## bixbyite In2O3 in Ia-3, Ni on In's site, on the In site with 6 O neighbours at a mean 2.18 Å, net spin 1 μB at charge 0 and 2 μB at charge -1
HSE results
remark: the host also self-traps holes; from an extrapolated curve; such barriers missed their lab check, and real ones can be far lower
classical barrier for hole capture at charge state -1 (configuration-coordinate diagram): 0.09 eV

## Si, Ge-vacancy complex (Ge_Si–V_Si), net spin 1 μB at charge +1 and 0 μB at charge 0
r²SCAN results
remark: the spin is unsure; a lower electronic state was found; such barriers missed their lab check, and real ones can be far lower
classical barrier for hole capture at charge state 0 (configuration-coordinate diagram): 0.04 eV

## m-HfO2, In–vacancy complex (In_Hf–V_O), on the O site with 3 Hf neighbours at a mean 2.08 Å, net spin 0 μB at charge +1 and 1 μB at charge 0
HSE results
remark: one charge is never the lowest (negative U); the host also self-traps holes; such barriers missed their lab check, and real ones can be far lower
classical barrier for hole capture at charge state 0 (configuration-coordinate diagram): 1.24 eV
Marcus barrier for valence-band hole capture by the 0 charge state: 1.03 eV

## 4H-SiC, S dopant on a C site, on the hexagonal site of C, net spin 0 μB at charge +2 and 1 μB at charge +1
HSE results
remark: such barriers missed their lab check, and real ones can be far lower
classical barrier for hole capture at charge state +1 (configuration-coordinate diagram): 1.44 eV

## InGaZnO4 in P2/m, Li on Zn's site, with its cations ordered, net spin 1 μB at charge 0 and 0 μB at charge -1
HSE results
remark: the carrier changes its orbital on the way; such barriers missed their lab check, and real ones can be far lower
classical electron capture barrier at charge 0 from the configuration coordinate diagram: 0.28 eV

## monoclinic ZrO2 in P21/c, no. 14, O vacancy, on the O site with 3 Zr neighbours at a mean 2.09 Å, net spin 1 μB at charge +1 and 0 μB at charge 0, in a metastable form at charge 0
HISS results
remark: such barriers missed their lab check, and real ones can be far lower
classical electron capture barrier at charge +1 from the configuration coordinate diagram: 0.06 eV
ΔEb for e⁻ capture (Marcus), initial charge state +1: 0.04 eV

## CuAu-I ordered InGaAs2 in P-4m2, Ir on Ga's site, net spin 1 μB at charge +1 and 2 μB at charge 0
HSE results
remark: the spin is unsure; such barriers missed their lab check, and real ones can be far lower
classical electron capture barrier at charge +1 from the configuration coordinate diagram: 0.01 eV
ΔEb for e⁻ capture (Marcus), initial charge state +1: 0.01 eV
Marcus barrier for valence-band hole capture by the 0 charge state: 0.10 eV

## β-Si3N4, Ag at an interstitial site, net spin 1 μB at charge -2 and 0 μB at charge -3
DD-r2SCAN results
remark: one charge is never the lowest (negative U); such barriers missed their lab check, and real ones can be far lower
classical electron capture barrier at charge -2 from the configuration coordinate diagram: 0.01 eV
ΔEb for e⁻ capture (Marcus), initial charge state -2: 0.01 eV

## monoclinic Ga2O3, Cr dopant on a Ga site, on the Ga site with 6 O neighbours at a mean 2.00 Å, net spin 1 μB at charge +2 and 2 μB at charge +1, in a metastable form at charge +2
HSE results
remark: may be a broken-symmetry spin state; the carrier changes its orbital on the way; the host also self-traps holes; such barriers missed their lab check, and real ones can be far lower
classical barrier for hole capture at charge state +1 (configuration-coordinate diagram): 0.22 eV

## GaN, Cr dopant on a Ga site, net spin 3 μB at charge 0 and 4 μB at charge -1
HSE results
remark: such barriers missed their lab check, and real ones can be far lower
classical electron capture barrier at charge 0 from the configuration coordinate diagram: 0.09 eV
ΔEb for e⁻ capture (Marcus), initial charge state 0: 0.09 eV
Marcus barrier for valence-band hole capture by the -1 charge state: 1.89 eV

## zinc-blende SiGe, Hg dopant on a Si site, an ordered alloy, net spin 3 μB at charge +1 and 2 μB at charge 0
HISS results
remark: the spin is unsure; from an extrapolated curve; such barriers missed their lab check, and real ones can be far lower
classical electron capture barrier at charge +1 from the configuration coordinate diagram: 1.61 eV
classical barrier for hole capture at charge state 0 (configuration-coordinate diagram): 0.00 eV

## α-Al2O3 in R-3c, no. 167, Ru dopant on an Al site, net spin 0 μB at charge -1 and 1 μB at charge -2
DD-r2SCAN results
remark: one charge is never the lowest (negative U); the carrier changes its orbital on the way; from an extrapolated curve; such barriers missed their lab check, and real ones can be far lower
classical electron capture barrier at charge -1 from the configuration coordinate diagram: 0.03 eV